{"compound": "(0001)-oriented β-Si3N4 surface functionalized with chlorine at 6.0 atoms/nm² and NH at 6.0 groups/nm²", "system": "tetrakis(dimethylamido)hafnium adsorbed, 10 Pa gas pressure, 1.50 nm² cell", "method": "transition-state theory on HSE06-D3(BJ)//r2SCAN+rVV10", "remark": "not checked against measurements", "log10 of the equilibrium site occupancy (fraction of sites) by the intact molecule at 250 °C, neglecting reactions": -9.5}